First-principles data

formula	space group	functional	heat of formation [eV/atom]	measured
SiO2	P1, triclinic	PBEsol	-2.8	SiO2 (alpha, P3121): formation enthalpy -3.1471 eV/atom (298 K)